Calculated properties

* elementary step MoO(OH)Cl2* + H* → MoOCl2* + H2O* on Mo(110): harmonic transition-state theory on rev-vdW-DF2 (remark: this method missed its lab check on barriers; the saddle is only one stage's, and another may be higher; DFT didn't follow the whole path; further bonds break past the saddle) log10 of the forward reaction rate per site in s⁻¹ at unit coverages and 200 °C -3.4, log10 of the forward reaction rate per site in s⁻¹ at unit coverages and 300 °C -0.4, log10 of the forward reaction rate per site in s⁻¹ at unit coverages and 400 °C 1.7, log10 of the reverse reaction rate per site in s⁻¹ at unit coverages and 300 °C 9.2
* surface reaction CH3C(CH)OH_ads → CH3C(CH)O_ads + H_ads on single-crystal Ru(10-15): harmonic transition-state theory on optB88-vdW//rev-vdW-DF2 (remark: the same calculation in rev-vdW-DF2 missed its lab check on barriers) log10 of the forward rate constant in s⁻¹ at 200 °C 10.0, log10 of the forward rate constant in s⁻¹ at 300 °C 10.6, log10 of the forward rate constant in s⁻¹ at 400 °C 11.1, log10 of the reverse reaction rate per site in s⁻¹ at unit coverages and 300 °C 3.3
* CH3CH(CH3)OH* → CH3CH(CH2)OH* + H* on Rh(111) already carrying 9.9 × 10¹⁴ CO/cm², lateral cell area: 1.01 nm²: harmonic transition-state theory on rev-vdW-DF2 (remark: this method missed its lab check on clean surfaces' barriers; may be too fast, as any rise to the separated fragments isn't counted) log10 of the forward rate constant in s⁻¹ at 200 °C 5.8, log10 of the forward rate constant in s⁻¹ at 300 °C 7.0, log10 of the forward rate constant in s⁻¹ at 400 °C 7.8
* surface reaction CH3CNHCH_ads → CH3CNCH_ads + H_ads on single-crystal Ir(111): harmonic transition-state theory on r2SCAN+rVV10//rev-vdW-DF2 (remark: the same calculation in rev-vdW-DF2 missed its lab check on barriers) log10 of the forward rate constant in s⁻¹ at 200 °C -5.9, log10 of the forward rate constant in s⁻¹ at 300 °C -2.5, log10 of the forward rate constant in s⁻¹ at 400 °C -0.2, log10 of the reverse reaction rate per site in s⁻¹ at unit coverages and 300 °C 0.9